clean Pt(111), one impact of a neutral 4 eV Xe atom, impact at 45° to the surface normal on a slab at 0 K, incoming line at perpendicular distances of 0.70 and 1.57 Å from two uppermost Pt atoms
functional: r2SCAN molecular dynamics
remark: one trajectory, not a mean
end-of-run kinetic energy of the non-escaping atoms at t = 449 fs: 0.55 eV
potential energy change at the end of the simulation (449 fs): 0.77 eV
accumulated damping loss E_damp to the surrounding solid at the last time step (t = 449 fs): 0.34 eV

dimerized Si(100) (2×1) with a single Br chemisorbed on every dimer atom, one impact of a neutral 50 eV Ar atom, incident at 75° from the normal, on a line that passes 1.68 Å from Br 2.1 Å above the top and 0.29 Å from Br 2.1 Å above the top, slab at 0 K
functional: r2SCAN molecular dynamics
remark: one trajectory, not a mean
end-of-run kinetic energy of the non-escaping atoms at t = 188 fs: 0.92 eV
potential energy change at the end of the simulation (188 fs): 1.43 eV
accumulated damping loss E_damp to the surrounding solid at the last time step (t = 188 fs): 0.25 eV